Calculated properties

DFT-PBE predicts that an ordered Zr0.5Ti0.5O2(1 0 0) slab (P21, no. 4) (9.7 Å thin film) has a conduction band minimum below the vacuum level of 4.44 eV.
optB88-vdW predicts that a 2D form of ordered InSe0.5S0.5 (Cm, no. 8) (N = 2 layers) (remark: doubtful) has a conduction band minimum below the vacuum level of 4.79 eV.